Within PBEsol, the (110) surface of NbTe4 (space group P4/mcc) (9.4 Å film) is found to have an electron work function of 4.13 eV.